Computed values

We ran optB88-vdW on Nb12Ga6B5C (P-31m) (remark: doubtful: it includes the strain energy of another functional's geometry) and found that its enthalpy of formation is -0.5 eV/atom.
When Pb3GeSe4 (C2/m) is calculated with r²SCAN-L (remark: doubtful: it includes the strain energy of another functional's geometry), the enthalpy of formation is -0.4 eV/atom.
We ran DFT-r2SCAN on a sheet of FeCoTe4 (P2/m) (1 layer) (remark: doubtful: it includes the strain energy of another functional's geometry) and found that its enthalpy of formation is 0.0 eV/atom.
We ran DFT-PBEsol on Mg3AuAg2 (P4/mmm) and found that its enthalpy of formation is -0.4 eV/atom.